amorphous InGaZnO4, In atom (neighbours O at 2.10, 2.14, 2.19, 2.21 and 2.25 Å; nearest metal In at 3.23 Å; 4.96 Å from the defect) at an O vacancy (charge +1; the missing O was bonded to 1 In, 1 Ga and 2 Zn; nearest metals Ga at 1.9 Å, Zn at 2.2 Å, Zn at 2.3 Å, In at 2.5 Å and Zn at 3.3 Å) by HSE06 on r2SCAN geometries (remark: not checked against measurements; a learned potential made the glass; it may ionize in a larger cell; this method's Ga and In couplings were 30 to 70% too small in two measured radicals; the isotropic part lacks core polarization; this form is never the stable one in HSE06) → isotropic hyperfine parameter a for In-115 224 MHz, ¹¹⁵In hyperfine coupling tensor principal component (smallest in magnitude) 221 MHz, ¹¹⁵In hyperfine coupling tensor principal component (intermediate in magnitude) 221 MHz, ¹¹⁵In hyperfine coupling tensor principal component (largest in magnitude) 231 MHz
clean (0001) surface of ruthenium, reaction HfCpCl3 → Hf(C5H5)Cl2* + Cl* (HfCpCl3 = trichloro(cyclopentadienyl)hafnium) at a full inhibitor layer of aniline (bound by aniline → C6H6N* + ½ H2; 1.9 per nm²), less one molecule per cell,, 1.57 nm² supercell by r2SCAN+rVV10 (remark: not checked against measurements) → reaction energy with the products still adsorbed, referenced to the separated reactants -3.06 eV
wurtzite GaN alloyed with Y at 8.33% of the cation sites, 0 GPa, one Ga44Y4N48 quasirandom supercell, spatially uniform +P to −P switching through P6_3/mmc by r2SCAN+rVV10 (remark: not checked against measurements) → polarisation switching barrier 415.9 meV per formula unit, relative energy of the reversed state (initial state = 0, dopants not redistributed) 0.4 meV per formula unit
atomic F adsorbed on α-cristobalite SiO2(101) with 4.9 Si-CH3 per nm², surface coverage 0.61 /nm² by RPBE-D3//r2SCAN+rVV10 (remark: not checked against measurements; at best metastable, as a reacted form is lower in r2SCAN+rVV10; a bond of the surface opens) → energy of adsorption, negative when adsorption is favorable -0.78 eV, ΔE_ads relative to ½ F2(g) 0.20 eV
Ta_5 cluster on the clean α-Al2O3(0001) surface, lowest-energy geometry found, no chemical reaction with the support by PBEsol (remark: the same calculation in r2SCAN+rVV10 missed its lab check) → per-atom dissociation energy of the supported cluster into isolated adatoms 2.45 eV, adatom detachment energy (one atom, final state an isolated adatom) 3.37 eV, excess energy per atom relative to the bulk metal 2.42 eV, binding energy per atom relative to free atoms (positive = bound) 6.51 eV, dissociation energy into adsorbed 3-atom and 2-atom clusters 4.39 eV
AlN(10-10), with one NH2 on each top Al and one H on each top N, after adsorbing 2.2 HCl per nm², 0.93 nm² cell by r2SCAN+rVV10 → mean Bader charge (added Cl held by hydrogen bonds alone) -0.77 e
adlayer of CoCp on Co/Si-terminated CoSi(100), surface cell area 1.17 nm² by r2SCAN+rVV10//rev-vdW-DF2 (remark: not checked against measurements; the energy of spin polarization is rev-vdW-DF2's; the slab's lower magnetic state isn't used) → mean reaction energy per adsorbate for forming the adlayer from Co(s), CH4(g) and H2(g), at 0.9 nm⁻² 5.01 eV, mean reaction energy per adsorbate for forming the adlayer from Co(s), CH4(g) and H2(g), at 1.7 nm⁻² 5.03 eV, mean reaction energy per adsorbate for forming the adlayer from Co(s), CH4(g) and H2(g), at 2.6 nm⁻² 5.21 eV, mean reaction energy per adsorbate for forming the adlayer from Co(s), CH4(g) and H2(g), at 3.4 nm⁻² 5.31 eV, mean reaction energy per adsorbate for forming the adlayer from Co(s), CH4(g) and H2(g), at 4.3 nm⁻² 5.90 eV
4H-silicon carbide, vacancy–phosphorus defect pair (V(C)–P(C)), 4H polytype, charge -1, on the C site with 4 Si at 1.88 to 1.90 Å, atom: C with 4 Si at 1.84 to 2.29 Å, 3.0 Å from the defect by r2SCAN → net Bader charge on C in the ground state -2.58 e, C Bader charge variation ΔQ with respect to the perfect lattice 0.15 e
β-silicon nitride in P63/m, hexagonal, arsenic on the nitrogen site, N site type: 3 × Si at mean 1.74 Å, spin polarization 1 μB at q = -1 and 0 μB at q = -2, metastable minimum used for q = -2 by DD-r2SCAN (remark: one charge is never the lowest (negative U)) → ε(1-/2-) − Ev 5.83 eV, Ec − ε(1-/2-) 1.12 eV
[Ni(NO3)(H2O)5]⁺ in aqueous solution, octahedral, triplet, ligand bound by 1 O; ligand, in any protonation state: nitrate by B3LYP-D4/C-PCM with no outer waters → maximum harmonic frequency ω_max 3823 cm⁻¹
sphalerite (zinc sulfide), tin on the zinc site, net magnetization 0 μB (q = +2), 1 μB (q = +1) by HISS (remark: such barriers missed their lab check, and real ones can be far lower) → Marcus activation energy for electron capture by the defect in charge state +2 0.36 eV, height of the crossing point above the initial-state minimum in the configuration coordinate diagram, hole capture at q = +1 0.61 eV, Marcus barrier for hole capture in charge state +1 0.46 eV
Cl-terminated Si(100)-(2×1), one Cl per dimer atom, etch step Cl(g) → Cl (on the site's own Si), with the surface's Ge-Si (the named bond) parted (the first reaction of Cl• near the Si-Ge back bond of (*Ge)(*Si)SiCl2; once the site has reacted with 1 Cl2; Ge in place of one of the site's Si neighbours), 1.18 nm² surface cell by HSE06-D3(BJ)//r2SCAN+rVV10 with a ωB97M-V cluster correction (remark: r2SCAN+rVV10 missed its lab check on barriers; another bond may react more easily; includes the strain of a crowded layer; semilocal DFT tends to lower or remove radicals' barriers; the path was followed in a higher electronic state; the saddle may be that of another motion) → Ea from the adsorbed state 0.05 eV, reverse activation barrier, Ea,rev 2.59 eV
amorphous HfO2 with 6.7 OH per nm², (1-ethyl-1,4-cyclohexadiene)(ethylbenzene)ruthenium adsorbed, 1.19 nm² cell by r2SCAN+rVV10 (remark: not checked against measurements; crowded by its periodic images; one patch of a glass that a learned potential made) → non-dissociative adsorption energy (negative if bound) -1.39 eV
non-crystalline In–Ga–Zn oxide with [In]:[Ga]:[Zn] = 10:1:1, In atom (bonded to 5 O; 3.61 Å from the defect) at an O vacancy (charge 0; the missing O was bonded to 3 In; nearest metals In at 1.3 Å, In at 1.9 Å, In at 2.5 Å, In at 3.6 Å and In at 3.6 Å) by LAK on r2SCAN geometries (remark: such values missed their lab check, which had only other elements; a learned potential made the glass; includes a lasting rearrangement of the glass) → nuclear quadrupole interaction constant C_Q(¹¹⁵In) -240 MHz
niobium boride Nb5B6 in Cmmm, orthorhombic, r2SCAN-relaxed structure, a < c < b by HSE06 → ballistic-limit conductance per cross-sectional area, current crossing the (111) plane 0.572 ×10¹⁵ S/m²
WCl2Br2⁺ + Cl + 2e⁻ channel in electron ionization of gaseous WCl3Br2 by ωB97M-V//ωB97X-D3(BJ) (remark: not checked against measurements) → minimum energy thermochemically required for the reaction at 0 K 10.70 eV